We ran r2SCAN meta-GGA on Al_Ge-N_Ge in germanium (at the measured lattice, charge -2, Cs symmetry) (remark: the cell may be too small) and found that its bond length N-Al (at the defect, 64-site cell, one k-point) is 1.877 Å and its net spin moment is 0 μB.
When Si–Si bond cleavage in the silicon cluster model SiH3-SiH3 by OH⁻ in aqueous solution (2 further explicit waters, etchant at 1 mol/L, associative path) is calculated with LC-ωPBE-D3(BJ)/SMD//B3LYP-D4 (remark: this method missed its lab check), the Gibbs energy of the reactant complex relative to the separated reactants (25 °C) is 29.5 kJ/mol, the Gibbs energy of the first transition state relative to the separated reactants (Si-O forms, 25 °C) is 42.1 kJ/mol, the Gibbs energy of the first intermediate relative to the separated reactants (adduct, 25 °C) is 31.1 kJ/mol, the Gibbs energy of the second intermediate relative to the separated reactants (with the bond broken and a new group on the center, 25 °C) is 31.5 kJ/mol, the Gibbs energy of the third transition state relative to the separated reactants (H transfer, 25 °C) is 31.2 kJ/mol and the Gibbs energy of the product complex relative to the separated reactants (25 °C) is -72.1 kJ/mol.